Calculated properties

Q: What does SevenNet-0 (machine-learned potential) give for the (100) surface of Nb2CN (Imm2) (6.0 Å film)?
A: The surface energy is 1.98 J/m2.